{"formula": "orthorhombic ordered Hg0.25Cd0.75Te", "sg": "Pmm2", "xc": "PET-OMAD-S (machine-learned potential)", "maximum zone-centre phonon frequency ω_max of the modelled cell [cm-1]": 153.8}
{"formula": "monoclinic HfNiS4Zr", "sg": "Cm", "xc": "r2SCAN", "maximum zone-centre phonon frequency ω_max of the modelled cell [cm-1]": 377.2, "ΔE_mix vs. Cm Zr2NiS4 and Cm Hf2NiS4 [meV atom⁻¹]": 3.316}
{"formula": "wurtzite boron antimonide", "xc": "PBEsol", "maximum zone-centre phonon frequency ω_max of the modelled cell [cm-1]": 618.1}
{"formula": "monoclinic ordered ZnSiAs1.5P0.5", "sg": "C2", "xc": "r2SCAN", "maximum zone-centre phonon frequency ω_max of the modelled cell [cm-1]": 455.5, "ΔE_mix vs. I-42d ZnSiP2 and I-42d ZnSiAs2 [meV atom⁻¹]": 3.665}
{"formula": "Ti2TaMo3", "sg": "Pm", "xc": "PET-OMat-S (machine-learned potential)", "maximum zone-centre phonon frequency ω_max of the modelled cell [cm-1]": 266.8}
{"formula": "triclinic As2P10Ru3", "sg": "P1", "xc": "r2SCAN", "maximum zone-centre phonon frequency ω_max of the modelled cell [cm-1]": 509.9, "ΔE_mix vs. P-1 RuP4 and P-1 RuAs4 [meV atom⁻¹]": 19.27}
{"formula": "trigonal Pb3STe2", "sg": "P-3m1", "xc": "HSE06", "maximum zone-centre phonon frequency ω_max of the modelled cell [cm-1]": 179.4}
{"formula": "cubic Ca2O6SnTi", "sg": "Fm-3m", "xc": "PBEsol", "maximum zone-centre phonon frequency ω_max of the modelled cell [cm-1]": 871.2}